- ZnMgO2 (R-3m), neutral vacant magnesium site (Va_Mg), 28-atom cell: LDA (remark: doubtful: the moment doesn't fit the electron count, so bands are partly filled on this k-mesh) net spin moment of the cell 1.086 μB, largest spin moment on one atom 0.091 μB
- Li3NaH8N4 (C2): PBEsol mean electron effective mass 0.52 m_e
- HfTa4C5 (C2/m), (100) surface, 13.7 Å film: PBEsol mean distance to the nearest neighbour 2.134 Å, distance between the film's outermost nuclei 12.52 Å, shortest distance between two atoms 2.002 Å
- (11-20)-oriented AuYGe surface (P6_3mc), 6.7 Å film: PBE surface energy 1.24 J/m2
- Ga2TeSe (P-6m2): PBE+D4 shear modulus (Hill average) 18.76 GPa, Young's modulus (Hill average) 46.86 GPa, elastic constant C11 80.07 GPa, elastic constant C12 16.62 GPa, elastic constant C13 15.88 GPa, elastic constant C33 38.78 GPa
- (0001)-oriented Mo2WNb2 surface (R-3m), 9.2 Å film: PBE work function 4.00 eV
- Mo3TaS6Se2 (Imm2), neutral vacant sulfur site (Va_S) (next to 3 Mo), 24-atom cell, from the pure elements: PET-OMat-S (machine-learned potential) (remark: doubtful: it includes the strain energy of another functional's geometry) formation energy 3.02 eV
- SnGe15 (Cm): RPBE density of states within about 0.4 eV of the Fermi level 0.069 states/eV per atom